Formula & Case & Method & Remark & Adsorption energy difference from the bare surface (positive if weaker) [eV] \\
\hline
(CH₃)₂NNH₂ on acac-precovered Rh(111) (1.9 acac/nm²) & 1.57 nm² cell, acac: acetylacetonate & r2SCAN+rVV10//rev-vdW-DF2 & the same calculation in rev-vdW-DF2 missed its lab check on clean surfaces; the slab's lower magnetic state isn't used; the clean surface's cell may differ in width & -0.04 \\
(CH₃)₂NNH₂ on C₆H₆-precovered Mo(110) (1.7 C₆H₆/nm²) & 1.75 nm² of surface per periodic cell & rev-vdW-DF2 & this method missed its lab check on clean surfaces; the clean surface's cell may differ in width & 0.42 \\